r²SCAN+rVV10 predicts that barium silicide (BaSi$_5$) (space group Imma) has a V/N of 20.6 Å3/atom. r2SCAN predicts that divanadium pentoxide (space group Cc) has a magnetization M of 0.00 Bohr magnetons per atom. G0W0 from r²SCAN (with r²SCAN's spin-orbit coupling added) predicts that sodium mercury oxide (Na$_2$HgO$_2$) (space group I4/mmm) has a theoretical direct QP gap (G₀W₀+SOC) of 3.47 eV and a theoretical direct QP gap minus fundamental QP gap (G_0W_0, SOC included) of 0.14 eV. r²SCAN+rVV10 predicts that Hg$_3$SbS$_4$Cl (space group R3) has a formation energy per atom of -0.29 eV atom⁻¹.